In2NS [R-3m], neutral N vacancy, 28-atom cell, from the pure elements
functional: PBE
formation energy E_f: -0.74 eV

ordered Si₂.₅Ge₀.₅C₂ [I4̄], neutral germanium vacancy, 40-atom simulation cell, with respect to the elemental phases
functional: r²SCAN
formation energy E_f: 2.61 eV

InGa₂As₃ [Cm], neutral arsenic vacancy (next to 1 Ga and 3 In), biaxially strained by +0.8% in the (101̄0) plane ({211} in cubic notation), cell of 24 atoms, elemental reference states
functional: MACE-MPA-0 (machine-learned potential)
formation energy E_f: 1.50 eV

GeBi2Sb2Te7 [P3m1], neutral Bi-on-Sb antisite (site 1 of 2), 36-atom cell, from the pure elements
functional: rev-vdW-DF2
formation energy E_f: -0.24 eV

orthorhombic Ca₂Si [Pnma], neutral calcium vacancy (3-fold site), Ca-rich limit, 24-atom supercell
functional: r²SCAN
formation energy E_f: 2.89 eV

ordered W₀.₅Mo₀.₅Te₂ [P3̄m1], neutral tellurium vacancy (site 3 of 4), 36-atom simulation cell, with respect to the elemental phases
functional: MACE-MPA-0 (machine-learned potential)
remark: doubtful: it includes the strain energy of another functional's geometry
formation energy E_f: 2.25 eV

GeSi2C3 [P3m1], neutral C vacancy (next to 3 Ge and 1 Si), 24-atom cell, from the pure elements
functional: PBE
formation energy E_f: 2.36 eV

RuPdSi₄ [R3̄m], neutral silicon vacancy (4-fold site), 24-atom simulation cell, with respect to the elemental phases
functional: WC
remark: doubtful: it includes the strain energy of another functional's geometry
formation energy E_f: 1.22 eV

Hf₄C₃N [Pm3̄m], neutral oxygen in an interstitial position, 32-atom simulation cell, with respect to the elemental phases
functional: SCAN
remark: doubtful: it includes the strain energy of another functional's geometry
formation energy E_f: 0.18 eV

FeAl₂O₄ spinel, neutral lithium in an interstitial position, 28-atom simulation cell, with respect to the elemental phases
functional: PBE
remark: doubtful: it includes the strain energy of another functional's geometry
formation energy E_f: 1.46 eV

YScAlN₃ [P3m1], neutral yttrium vacancy, 24-atom simulation cell, with respect to the elemental phases
functional: LDA
remark: doubtful: it includes the strain energy of another functional's geometry
formation energy E_f: 8.50 eV

ordered In₀.₅Ga₀.₅Te [P4/mmm], neutral gallium-on-tellurium antisite (next to 4 Ga and 2 In), 32-atom simulation cell, with respect to the elemental phases
functional: PBEsol
remark: doubtful: it includes the strain energy of another functional's geometry
formation energy E_f: 1.09 eV

Ca₃AsCl₃ [Pm3̄m], neutral chlorine vacancy, 28-atom simulation cell, with respect to the elemental phases
functional: AM05
remark: doubtful: it includes the strain energy of another functional's geometry
formation energy E_f: 4.36 eV

ScBiAl₂O₆ [R3], neutral bismuth vacancy, 40-atom simulation cell, with respect to the elemental phases
functional: PBEsol
formation energy E_f: 5.22 eV

Ru11Rh [Amm2], neutral Ru vacancy (site 7 of 8), 36-atom cell, Ru-rich
functional: r2SCAN+D3(BJ)-ATM
remark: doubtful: it includes the strain energy of another functional's geometry
formation energy E_f: 2.93 eV

Hf₂ZrTaO₈ [Amm2], neutral oxygen vacancy (site 6 of 6), 24-atom simulation cell, with respect to the elemental phases
functional: SevenNet-l3i5 (machine-learned potential)
formation energy E_f: 4.42 eV

rutile SnO₂, neutral interstitial oxygen, Sn-rich limit, 24-atom supercell
functional: PBEsol+D3(BJ)
remark: doubtful: it includes the strain energy of another functional's geometry
formation energy E_f: 4.58 eV

Pb3ZrTi2O9 [Pmm2], neutral O vacancy (site 5 of 6), 30-atom cell, from the pure elements
functional: r²SCAN
formation energy E_f: 5.67 eV

cubic NbC, neutral niobium vacancy, Nb-rich limit, 32-atom supercell
functional: SCAN
remark: doubtful: it includes the strain energy of another functional's geometry
formation energy E_f: 4.41 eV

Nb₃Al₅ [Pmmm], neutral aluminum vacancy (site 2 of 4), Nb-rich limit, 32-atom supercell
functional: PET-OMAD-S (machine-learned potential)
formation energy E_f: 1.14 eV

NiH [Fm3̄m], neutral hydrogen vacancy, H-rich limit, 32-atom supercell
functional: RPBE
formation energy E_f: 0.16 eV

Zr₂Ta₅C₇ [P1̄], neutral carbon vacancy (site 1 of 4), 28-atom simulation cell, with respect to the elemental phases
functional: PBEsol
formation energy E_f: 0.76 eV

Sn₃CuO₄ [P4mm], neutral oxygen vacancy (next to 2 Cu), 32-atom simulation cell, with respect to the elemental phases
functional: MACE-MPA-0 (machine-learned potential)
remark: doubtful: it includes the strain energy of another functional's geometry
formation energy E_f: 2.47 eV

Zn₂SnGeO₆ [R3], neutral germanium-on-tin antisite, 40-atom simulation cell, with respect to the elemental phases
functional: LDA
formation energy E_f: -0.29 eV

Sr2ZrTiO6 [I4/m], neutral Zr vacancy, 40-atom cell, from the pure elements
functional: MACE-MPA-0+D3(BJ) (machine-learned potential)
formation energy E_f: 15.13 eV

15R-ZnS, neutral sulfur vacancy (site 3 of 5), S-rich limit, 40-atom supercell
functional: PBEsol
formation energy E_f: 3.68 eV

GeBi₂Te₄, neutral tellurium vacancy (next to 3 Bi and 3 Ge) in a sheet, +3% in-plane biaxial strain, 28-atom supercell, referenced to the pure elements
functional: MACE-MPA-0 (machine-learned potential)
formation energy E_f: 1.57 eV

InAlB₂P₄ [R3m], neutral phosphorus vacancy (next to 1 Al and 3 B), 32-atom simulation cell, with respect to the elemental phases
functional: r²SCAN
formation energy E_f: 3.47 eV

PtNi3Si4 [Amm2], neutral O interstitial, 32-atom cell, from the pure elements
functional: LDA
remark: doubtful: it includes the strain energy of another functional's geometry
formation energy E_f: -1.40 eV

GeSb₂S₂Te₂ [R3m], neutral sulfur vacancy (6-fold site), 28-atom simulation cell, with respect to the elemental phases
functional: LDA
remark: doubtful: it includes the strain energy of another functional's geometry
formation energy E_f: 1.97 eV

TaSnSe₄ [P3̄m1], neutral tin vacancy, 24-atom simulation cell, with respect to the elemental phases
functional: PBE+D3(BJ)
formation energy E_f: 3.59 eV

NiAs-type SnCu, neutral oxygen in an interstitial position, Cu-rich limit, 32-atom supercell
functional: LDA
formation energy E_f: -0.80 eV